Calculated properties

Compound & Symmetry & Method & Result \\
\hline
tetragonal HfNbSi$_{2}$As$_{2}$ & P4mm & r2SCAN & lightness (L*) 75; a* 0.00; CIE b* -5; C* 5 \\
tetragonal Sr$_{2}$Pt$_{3}$AuZn$_{4}$ & P-4m2 & r2SCAN & interband ε$_{2}$ at 0.5 eV 70; interband ε$_{2}$ at 0.75 eV 41; interband ε$_{2}$ at 1 eV 38; interband ε$_{2}$ at 1.25 eV 29; interband ε$_{2}$ at 1.5 eV 24; interband ε$_{2}$ at 2 eV 16 \\
monoclinic Na$_{2}$PbReCl$_{8}$ & P2/m & r²SCAN+rVV10 & m$_{h}$* along [101] 0.45 m_e; hole effective mass along b 0.94 m_e \\
BiCrS2 & R-3m & r2SCAN & plasma frequency ω$_{p}$ 4.85 eV; root-mean-square Fermi velocity 12.3 ×10⁵ m/s; resistivity–mean free path product (ρλ) 25.8 ×10⁻¹⁶ Ω m²; ħω_p,min 0.75 eV; largest principal plasma frequency 5.92 eV; ρλ product along the best axis 17.3 ×10⁻¹⁶ Ω m² \\
triclinic C$_{22}$H$_{24}$N$_{2}$O$_{6}$ & P-1 & r²SCAN+rVV10 & C44 6.4 GPa; C55 5.5 GPa; C66 6.5 GPa; C14 -0.4 GPa; C15 0.2 GPa; C16 -3.3 GPa \\
MgVAsO6 & P-31c & r2SCAN & energy above the ground-state hull 82 meV atom⁻¹; cohesive energy E$_{c}$ 5.06 eV/atom; crystal density 4.49 g/cm^3 \\
rhombohedral SrMg$_{4}$ZnIn$_{2}$ & R-3m & r2SCAN & R at λ = 450 nm 80 %; R at λ = 550 nm 78 %; R at λ = 633 nm 75 %; R at λ = 650 nm 76 % \\
Ni2RuPt3 & Cmmm & r2SCAN & Bader partial charge averaged over Ni sites 0.38 e; Bader partial charge averaged over Ru sites 0.40 e; Bader partial charge averaged over Pt sites -0.39 e \\